DFT results

* InGa2AsSb2 (space group #156), neutral antimony antisite on the arsenic site, 24-site supercell: PBEsol average outward breathing displacement of the defect's nearest neighbours 0.119 Å, maximum change in position of a host atom 0.173 Å
* Pt5ZnP (space group #123), neutral zinc antisite on the platinum site (12-fold site), 28-site supercell: PBE average outward breathing displacement of the defect's nearest neighbours -0.017 Å, maximum change in position of a host atom 0.069 Å
* ordered Zr0.25Hf0.75O2 (space group #47), neutral zirconium antisite on the hafnium site (site 3 of 3), 24-site supercell: PBEsol average outward breathing displacement of the defect's nearest neighbours 0.014 Å, maximum change in position of a host atom 0.016 Å
* Ga2ScInO6 (space group R3), neutral Sc vacancy, 40-atom cell: PBEsol average outward breathing displacement of the defect's nearest neighbours 0.147 Å, maximum change in position of a host atom 0.209 Å
* germanium(IV) oxide (GeO2) (space group #96), neutral germanium-site vacancy, 24-site supercell: PBE average outward breathing displacement of the defect's nearest neighbours -0.366 Å, maximum change in position of a host atom 0.628 Å
* In2AlN3 (space group #8), neutral nitrogen-site vacancy (site 4 of 6), 24-site supercell: r²SCAN average outward breathing displacement of the defect's nearest neighbours -0.115 Å, maximum change in position of a host atom 0.164 Å
* KLaCl4 (space group #166), neutral chlorine-site vacancy (10-fold site), 24-site supercell: PBE average outward breathing displacement of the defect's nearest neighbours -0.098 Å, maximum change in position of a host atom 0.233 Å
* MgZn4SSe4 (space group #160), neutral selenium-site vacancy (site 3 of 4), 30-site supercell: r²SCAN average outward breathing displacement of the defect's nearest neighbours -0.300 Å, maximum change in position of a host atom 0.635 Å
* TaV2 Laves phase (space group #227), neutral tantalum-site vacancy, 24-site supercell: PBE average outward breathing displacement of the defect's nearest neighbours 0.046 Å, maximum change in position of a host atom 0.078 Å
* Ti7NbN8 (space group #12), neutral nitrogen-site vacancy (site 3 of 4), 32-site supercell: PBEsol average outward breathing displacement of the defect's nearest neighbours 0.059 Å, maximum change in position of a host atom 0.073 Å
* ordered WS0.5Se1.5 (space group #187), neutral selenium antisite on the tungsten site (site 1 of 3), 36-site supercell: r²SCAN+D3(BJ) average outward breathing displacement of the defect's nearest neighbours 0.135 Å, maximum change in position of a host atom 0.181 Å
* ordered Mg0.8Cd0.2Se (space group #8), neutral magnesium-site vacancy (site 3 of 4), 30-site supercell: r²SCAN average outward breathing displacement of the defect's nearest neighbours 0.031 Å, maximum change in position of a host atom 0.045 Å
* SnBiSbTe4 (space group R3m), neutral Te vacancy (next to 3 Bi), 28-atom cell: rev-vdW-DF2 average outward breathing displacement of the defect's nearest neighbours -0.142 Å, maximum change in position of a host atom 0.167 Å
* ordered Ta0.5Nb0.5Mn2 (space group #216), neutral niobium-site vacancy, 24-site supercell: PBEsol average outward breathing displacement of the defect's nearest neighbours -0.054 Å, maximum change in position of a host atom 0.142 Å
* FeNbSe4 (space group #187), neutral niobium antisite on the iron site, 24-site supercell: rev-vdW-DF2 average outward breathing displacement of the defect's nearest neighbours 0.151 Å, maximum change in position of a host atom 0.153 Å
* TaNbC (space group C2/m), neutral C vacancy, under +1.5% of biaxial strain in the (11-20) plane, 24-atom cell: PBE average outward breathing displacement of the defect's nearest neighbours 0.033 Å, maximum change in position of a host atom 0.118 Å